{"compound": "ZrPtCoZn", "space_group": "I-4m2", "method": "PBEsol+DMFT", "max. long-lived d moment (PM state) [μ_B]": 0.809, "max. instantaneous d moment [μ_B]": 1.552, "mass enhancement m*/m": 2.414}
{"compound": "NbNiGa", "space_group": "F4̄3m", "method": "PBEsol+DMFT", "max. long-lived d moment (PM state) [μ_B]": 0.018, "max. instantaneous d moment [μ_B]": 1.748}
{"compound": "hexagonal PdTe", "system": "ε_biax = -1.2% in the (101̄0) plane", "method": "PBEsol+DMFT", "max. long-lived d moment (PM state) [μ_B]": 0.029, "max. instantaneous d moment [μ_B]": 0.743, "mass enhancement m*/m": 1.029}
{"compound": "Mo₂CuAl", "space_group": "I4/mmm", "method": "PBEsol+DMFT", "max. long-lived d moment (PM state) [μ_B]": 0.081, "max. instantaneous d moment [μ_B]": 1.738, "mass enhancement m*/m": 1.108}
{"compound": "CoSiN₂", "space_group": "P6₃/mmc", "method": "PBEsol+DMFT", "max. long-lived d moment (PM state) [μ_B]": 0.207, "max. instantaneous d moment [μ_B]": 1.407, "mass enhancement m*/m": 1.258}
{"compound": "RbCrF₆", "space_group": "R3̄", "system": "(0001) biaxial strain, ε_∥ = -3.6%, ε_⊥ = 0", "method": "PBEsol+DMFT", "max. long-lived d moment (PM state) [μ_B]": 0.995, "max. instantaneous d moment [μ_B]": 1.662}
{"compound": "Mg₂CoPtSb₂", "space_group": "P4̄m2", "method": "PBEsol+DMFT", "max. long-lived d moment (PM state) [μ_B]": 0.357, "max. instantaneous d moment [μ_B]": 1.371, "mass enhancement m*/m": 1.409}
{"compound": "NbMoVCrC₂", "space_group": "P4mm", "method": "PBEsol+DMFT", "max. long-lived d moment (PM state) [μ_B]": 0.208, "max. instantaneous d moment [μ_B]": 1.926, "mass enhancement m*/m": 1.173}
{"compound": "Zr4NiSn", "space_group": "I422", "method": "PBEsol+DMFT", "max. long-lived d moment (PM state) [μ_B]": 0.076, "max. instantaneous d moment [μ_B]": 1.035, "mass enhancement m*/m": 1.049}
{"compound": "hexagonal close-packed Ru", "method": "PBEsol+DMFT", "max. long-lived d moment (PM state) [μ_B]": 0.053, "max. instantaneous d moment [μ_B]": 1.585, "mass enhancement m*/m": 1.184}
{"compound": "MoCu3", "space_group": "Pmmm", "method": "PBEsol+DMFT", "max. long-lived d moment (PM state) [μ_B]": 0.253, "max. instantaneous d moment [μ_B]": 1.794, "mass enhancement m*/m": 1.147}
{"compound": "TiGe₃C₄", "space_group": "P3m1", "system": "cell parameters taken from TiSi₃C₄", "method": "PBEsol+DMFT", "max. long-lived d moment (PM state) [μ_B]": 0.000, "max. instantaneous d moment [μ_B]": 1.471}
{"compound": "HfVSi₂O₇", "space_group": "C2", "system": "under 4.5 GPa", "method": "PBEsol+DMFT", "max. long-lived d moment (PM state) [μ_B]": 2.938, "max. instantaneous d moment [μ_B]": 3.002}
{"compound": "Sc₃Pd₂Ru", "space_group": "P4/mmm", "method": "PBEsol+DMFT", "max. long-lived d moment (PM state) [μ_B]": 0.064, "max. instantaneous d moment [μ_B]": 1.427, "mass enhancement m*/m": 1.024}
{"compound": "CoGe2", "space_group": "Fm-3m", "method": "PBEsol+DMFT", "max. long-lived d moment (PM state) [μ_B]": 0.079, "max. instantaneous d moment [μ_B]": 1.331, "mass enhancement m*/m": 1.179}
{"compound": "LaTi3", "space_group": "Cmmm", "system": "on the lattice of LaSc3", "method": "PBEsol+DMFT", "max. long-lived d moment (PM state) [μ_B]": 0.661, "max. instantaneous d moment [μ_B]": 1.824, "mass enhancement m*/m": 1.501}
{"compound": "CuPSe", "space_group": "Pmn2₁", "method": "PBEsol+DMFT", "max. long-lived d moment (PM state) [μ_B]": 0.009, "max. instantaneous d moment [μ_B]": 0.483, "mass enhancement m*/m": 1.007}
{"compound": "MnFe₂In₃", "space_group": "P4/mmm", "method": "PBEsol+DMFT", "max. long-lived d moment (PM state) [μ_B]": 3.183, "max. instantaneous d moment [μ_B]": 3.401}
{"compound": "LuNbO₄", "space_group": "Cmcm", "method": "PBEsol+DMFT", "max. long-lived d moment (PM state) [μ_B]": 0.027, "max. instantaneous d moment [μ_B]": 1.400}
{"compound": "Ti₄Pt", "space_group": "R3̄m", "system": "cell parameters taken from V₄Pt", "method": "PBEsol+DMFT", "max. long-lived d moment (PM state) [μ_B]": 0.210, "max. instantaneous d moment [μ_B]": 1.681, "mass enhancement m*/m": 1.192}
{"compound": "L12 Ni₃Al", "system": "(001) biaxial strain, ε_∥ = +1.6%, ε_⊥ = 0", "method": "PBEsol+DMFT", "max. long-lived d moment (PM state) [μ_B]": 0.162, "max. instantaneous d moment [μ_B]": 1.007, "mass enhancement m*/m": 1.711}
{"compound": "Pt5Rh", "space_group": "P4/mmm", "method": "PBEsol+DMFT", "max. long-lived d moment (PM state) [μ_B]": 0.251, "max. instantaneous d moment [μ_B]": 1.296, "mass enhancement m*/m": 1.071}
{"compound": "YNiB₂", "space_group": "Amm2", "method": "PBEsol+DMFT", "max. long-lived d moment (PM state) [μ_B]": 0.070, "max. instantaneous d moment [μ_B]": 1.075, "mass enhancement m*/m": 1.090}
{"compound": "CrCo₂Zn", "space_group": "Fm3̄m", "method": "PBEsol+DMFT", "max. long-lived d moment (PM state) [μ_B]": 1.904, "max. instantaneous d moment [μ_B]": 2.672, "mass enhancement m*/m": 2.842}